DFT-r2SCAN predicts that a sheet of Bi6Sb2Se11S (remark: doubtful: it includes the strain energy of another functional's geometry) has a ΔE_mix vs. isostructural 2D Bi3SbSe6 and 2D Bi3SbS6 of 1.682 meV/atom.